Simulation summary

| formula | space group | case | method | bulk elastic modulus [GPa] |
|---|---|---|---|---|
| Ti2Bi | I4/mmm | no spin | r²SCAN+rVV10 | 93 |